Calculated properties

Q: What does PET-MAD-S 1.6 (machine-learned potential) give for the (0001) surface of Ni3S2 in R32 (9.3 Å film)?
A: The surface energy is 1.34 J/m2.

Task: estimate the DFT-PBEsol result for the (101) facet of Li2PdH4 in I4/mmm, tetragonal (3.7 Å thick layer) (remark: doubtful: it includes the strain energy of another functional's geometry).
Answer: surface energy 0.29 J/m2

Task: estimate the PBE+D3 result for the (11-20) facet of magnesium metasilicate ilmenite (7.1 Å thick layer) (remark: doubtful: it includes the strain energy of another functional's geometry).
Answer: surface energy 1.86 J/m2

Q: What does DFT-PBE give for the (110) facet of CoNiB in Fmmm, orthorhombic (7.2 Å thick layer)?
A: The surface energy is 2.46 J/m2.